We ran r2SCAN+rVV10 on the reaction Ta-O + H2S → Ta-SH + H-O of one molecule with one Ta-O bond in amorphous-phase Ta2O5 (arithmetic mean across 3 typical bonds) (remark: this method missed its lab check on reaction energies; a learned potential made the glass; the search is unsure in glasses with a metal; many such bonds gave no path; at some sites the attacked bond doesn't fully break) and found that its reaction energy (from the free gas and the empty glass, negative if favourable) is 1.27 eV. We ran r2SCAN+rVV10//rev-vdW-DF2 on H2O* + F* → HF* + OH* over Ru(0001) at an F precoverage of 11.8 per nm² (1.02 nm² surface supercell) (remark: not checked against measurements; an adsorbed state may be short-lived) and found that its reaction energy (each species adsorbed separately) is 0.13 eV. We ran r2SCAN+rVV10//rev-vdW-DF2 on AlH3(N(CH3)3) adsorbed on Al/Ni-terminated NiAl(110) precovered with 1.2 iPr-dad per nm² (1.64 nm² cell, iPr-dad: 1,4-diisopropyl-1,4-diazabutadiene) (remark: the same calculation in rev-vdW-DF2 missed its lab check on clean surfaces) and found that its adsorption energy (negative if bound) is -2.25 eV. When the reaction Al* + 3 F* + H2O(g) → Al vacancy + AlF2(OH)(g) + HF(g) at a top Al atom (originally bonded to 6 F) on six-coordinate site of α-AlF3(01-12) (surface unit cell of 1.92 nm²) is calculated with rev-vdW-DF2//r2SCAN+rVV10 (remark: r2SCAN+rVV10 missed its lab check on which materials etch), the overall reaction energy per atom removed is 5.25 eV. We ran r2SCAN + T-matrix and Boltzmann transport on a substitutional gold impurity at the indium site in GaInZnO4 (No. 160) (ordered structure, neutral charge state, defect concentration 1×10²⁰ cm⁻³) (remark: this method missed its lab check; the real, disordered material conducts heat much less well) and found that its mean phonon-defect scattering rate from the mass change alone (0.5 THz) is 0.0085 ns⁻¹, its mean phonon-defect scattering rate from the mass change alone (1 THz) is 0.15 ns⁻¹, its mean phonon-defect scattering rate from the mass change alone (1.5 THz) is 1.0 ns⁻¹, its mean phonon-defect scattering rate from the mass change alone (2 THz) is 11 ns⁻¹, its mean phonon-defect scattering rate from the mass change alone (3 THz) is 18 ns⁻¹ and its mean phonon-defect scattering rate from the mass change alone (4 THz) is 32 ns⁻¹. We ran rev-vdW-DF2 with HSE06 band edges on a cobalt interstitial defect in hexagonal La2O3 (No. 164) (chemical potentials referenced to the elemental phases) (remark: a lower state may be missing; not checked against measurements) and found that its formation energy with Fermi level in mid gap is 3.01 eV and its most stable charge with Fermi level in mid gap is 1 e. When the gas-phase protolysis Pt(CH3)3Cp + HBr → Pt(CH3)3Br + CpH is calculated with transition-state theory with Eckart tunneling on ωB97M-V//ωB97X-D3(BJ) (remark: this method missed its lab check on rates), the log10 of the rate constant in cm³ molecule⁻¹ s⁻¹ (100 °C, high-pressure limit) is -24.8, the log10 of the rate constant in cm³ molecule⁻¹ s⁻¹ (200 °C, high-pressure limit) is -22.5, the log10 of the rate constant in cm³ molecule⁻¹ s⁻¹ (300 °C, high-pressure limit) is -20.9 and the log10 of the rate constant in cm³ molecule⁻¹ s⁻¹ (400 °C, high-pressure limit) is -19.7. We ran r2SCAN+rVV10 on a loss peak (mostly the C-H stretch of CH3 bonded to Mo and Si) in the infrared difference spectrum (after less before, reacting groups only, field normal to the surface, 20 cm-1 line width) of the step Cl* + SiMe3* → SiMe3Cl (earlier: SiMe3Cl dissociates at its bond to Cl) on pristine Mo(110) (1.1 nm² supercell) (remark: such values missed their lab check in r2SCAN+rVV10; the product may have lower forms) and found that its harmonic wavenumber is 3030 cm-1. When O interstitial in amorphous Ga-Zn-O (Ga:Zn = 1:5) (at a site where it relaxes in charge state 0 to a peroxide ion, with O–Zn bonds of 1.93 and 2.08 Å on one O and 1.94 and 1.98 Å on the other) is calculated with HISS (remark: a learned potential made the glass; not checked against measurements, and a related check on crystals missed; a single hole may be bound too weakly; one site in one model; includes a lasting rearrangement of the glass; a lower form of another sort isn't counted), the effective correlation energy U is -1.75 eV. When a surface Si atom (bonded to 3 Si, and to C of the adsorbate; 2.0 Å below the adsorbate-free surface's top heavy atom) beside reacted AlMe3 (split into C2H6AlBr (with Br from the slab, with no bond to the surface) and CH3 (on Si)) on Br/Si(100)-(2×1) (1 ML, one Br per dimer atom) (surface coverage 0.85 nm⁻²) is calculated with PBEsol ΔSCF on r2SCAN+rVV10 geometries (remark: its lab check passed, but had no case like this; other products may be lower), the core-level Si 2p3/2 binding energy (from the vacuum level of the adsorbate-free surface, calibrated to one measured line) is 104.91 eV and the core-level Si 2p3/2 binding-energy shift (relative to the substrate's own line) is 0.16 eV. We ran LAK on r2SCAN geometries on a Ga atom (neighbours O at 1.89, 1.89, 1.94, 2.04 and 2.04 Å; nearest metal Ga at 3.08 Å; 3.77 Å from the defect) at interstitial H (charge +1; as a hydroxyl; nearest metals In at 2.6 Å, In at 2.8 Å, In at 2.8 Å, Ga at 3.3 Å and In at 3.6 Å) in amorphous indium gallium oxide with an atomic In:Ga ratio of 2:1 (remark: such values missed their lab check; a learned potential made the glass) and found that its quadrupole coupling C_Q of ⁷¹Ga is 20.3 MHz and its field-gradient asymmetry η is 0.66. When calcium diffusing by the vacancy mechanism in AlRu (No. 221) (substitutional on the Ru site, paired with a Ru vacancy, chemical potentials limited by the elemental phases or spontaneous vacancy formation, competing compounds neglected) is calculated with optB86b-vdW on r2SCAN geometries (remark: the same calculation in r2SCAN missed its lab check; an upper bound; diffusion in real samples may be far faster), the activation energy of diffusion with equilibrium vacancies (Ru-rich) is 3.53 eV and the activation energy of diffusion with equilibrium vacancies (Al-rich) is 2.27 eV. When the gas-phase protolysis Ru(Me-amd)2(CO)2 + HI → Ru(Me-amd)I(CO)2 + HMe-amd (HMe-amd: N,N'-dimethylacetamidine, Me-amd: N,N'-dimethylacetamidinate) is calculated with transition-state theory with Eckart tunneling on ωB97M-V//ωB97X-D3(BJ) (remark: this method missed its lab check on rates; overstated, as the saddle lies below the reactants; the pair may be trapped as a complex), the log10 of the reaction probability per collision (100 °C, high-pressure limit) is -0.1, the log10 of the reaction probability per collision (200 °C, high-pressure limit) is -0.7, the log10 of the reaction probability per collision (300 °C, high-pressure limit) is -1.3 and the log10 of the reaction probability per collision (400 °C, high-pressure limit) is -1.8. When an O atom (bonded to 4 Zn at 1.94 to 2.00 Å) (the highest in coupling of 3 such) in amorphous In-Zn oxide (In:Zn = 1:5) (defect-free, quenched sample 3) is calculated with r2SCAN with semicore states (remark: such values missed their lab check; a learned potential made the glass), the quadrupole coupling C_Q of ¹⁷O is 2.85 MHz. We ran r2SCAN+rVV10//rev-vdW-DF2 on (CH3)3CNH2 adsorbed on Rh(111) with a precoverage of 3.0 PF3 nm⁻² (1.01 nm² surface supercell) (remark: the same calculation in rev-vdW-DF2 missed its lab check on clean surfaces; the slab's lower magnetic state isn't used) and found that its adsorption energy (negative if bound) is -1.91 eV and its change in adsorption energy from the clean surface (positive if weaker) is -0.24 eV. We ran PBEsol on rescaled r2SCAN geometries on sulfur trapped by the molybdenum vacancy in MoN (No. 62) (S at Mo vacancy, 5 Mo and 4 N neighbours, host N displaced off lattice sites, vacancy formation included, S2 gas and elemental Mo references) (remark: not checked against measurements; the defect's cell may have distorted, which slightly raises its energy) and found that its solution energy (without zero-point energy) is 3.38 eV and its solution energy (with zero-point energy from r2SCAN) is 3.44 eV. We ran r²SCAN on an In atom (bonded to 6 O; 3.37 Å from the defect) at an O vacancy (charge +2; the missing O was bonded to 3 In and 1 Zn; nearest metals In at 2.0 Å, Zn at 2.4 Å, In at 2.5 Å, In at 2.6 Å and Zn at 3.2 Å) in amorphous indium zinc oxide with an atomic In:Zn ratio of 2:1 (remark: such values missed their lab check, which had only other elements; a learned potential made the glass) and found that its quadrupole coupling C_Q of ¹¹⁵In is -135 MHz and its field-gradient asymmetry η is 0.50. We ran RPBE//rev-vdW-DF2 on SiHCl2 adsorbed on Si-terminated IrSi(011) (axes b < a < c) precovered with 4.4 PF3 per nm² (1.57 nm² surface supercell) (remark: the same calculation in rev-vdW-DF2 missed its lab check on clean surfaces; an adsorbed state may be short-lived) and found that its change in adsorption energy from the clean surface (positive if weaker) is 2.18 eV. We ran DD-PBE0 on HSE06 geometries on an iridium interstitial defect in wurtzite GaN (charge +2, spin 1/2, about Cs symmetry, nucleus: Ga with 4 N at 1.95 to 1.97 Å, 3.64 Å from the atom with the most spin) (remark: this charge is never the stable one; the isotropic part lacks core polarization) and found that its isotropic ⁶⁹Ga hyperfine coupling a is 8.00 MHz and its axial ⁶⁹Ga hyperfine coupling b (A∥ = a + 2b) is 0.45 MHz. When Ti migration by the vacancy mechanism in Ni (Fm-3m) (path: the lowest for long-range travel, on Ni's site, paired with a vacancy of Ni) is calculated with RPBE (remark: this method missed its lab check), the migration barrier at a hydrostatic volume change of -1.5% is 1.079 eV, the migration barrier at a hydrostatic volume change of +1.5% is 1.010 eV, the migration barrier at -2% biaxial strain in the (111) plane in the most favourable orientation is 1.098 eV, the migration barrier at +2% biaxial strain in the (111) plane in the most favourable orientation is 0.983 eV, the migration barrier at -1% strain under uniaxial stress along [100] in the most favourable orientation is 1.007 eV and the migration barrier at +1% strain under uniaxial stress along [100] in the most favourable orientation is 0.982 eV. When a surface O atom (bonded to 2 Zr, and to Zr of the adsorbate; 0.1 Å above the adsorbate-free surface's top heavy atom) beside intact adsorbed Zr(NEtMe)4 on bare monoclinic ZrO2(-111) (coverage 0.75 per nm²) is calculated with PBEsol ΔSCF on r2SCAN+rVV10 geometries (remark: its lab check passed, but had no case like this), the core-level O 1s binding energy (from the vacuum level of the adsorbate-free surface, calibrated to one measured line) is 534.75 eV and the core-level O 1s binding-energy shift (relative to the substrate's own line) is -0.59 eV. When the reaction of the silicon oxynitride model cluster Si(OSiH3)3-NHSiH3 with aqueous H2F3⁻ to break the Si–N bond (plus 3 explicit H2O, etchant conc. 1 M, proceeding associatively) is calculated with r2SCAN-D4/SMD//B3LYP-D4 (remark: this method missed its lab check), the Gibbs energy of the reactant complex relative to the separated reactants (25 °C) is 18.8 kJ/mol, the Gibbs energy of the first transition state relative to the separated reactants (Si-F forms and 2 H transfers, 25 °C) is 43.4 kJ/mol, the Gibbs energy of the first intermediate relative to the separated reactants (adduct, 25 °C) is 21.3 kJ/mol, the Gibbs energy of the second transition state relative to the separated reactants (H transfer, 25 °C) is 35.1 kJ/mol, the Gibbs energy of the second intermediate relative to the separated reactants (adduct, 25 °C) is -0.4 kJ/mol and the Gibbs energy of the third transition state relative to the separated reactants (Si-N breaks, 25 °C) is 12.9 kJ/mol. When N2H4* dissociation into NH2NH* + H* on the Ir(211) surface at an acac coverage of 1.6 nm⁻² (1.82 nm² cell, acac: acetylacetonate) is calculated with harmonic transition-state theory on optB88-vdW//rev-vdW-DF2 (remark: the same calculation in rev-vdW-DF2 missed its lab check on clean surfaces' barriers; the layer has a lower arrangement that the search missed; the layer rearranges into a lower form than its reference; the search may have missed a lower arrangement of the layer; any barrier to entering the layer is left out), the log10 of the reaction probability per collision from the gas (300 °C, if the layer doesn't block it) is 0.0. When a surface O atom (bonded to 3 Hf, and to Hf of the adsorbate; 1.2 Å below the adsorbate-free surface's top heavy atom) beside intact adsorbed Hf(OiPr)4 on hydroxylated monoclinic HfO2(-111), with 2.3 terminal OH and 2.3 bridging OH per nm² (coverage 0.57 per nm²) is calculated with r2SCAN+rVV10, the shortest bond length O-Hf is 2.20 Å, the longest bond length O-Hf is 2.26 Å and the bond length O-Hf (to the adsorbate) is 2.23 Å.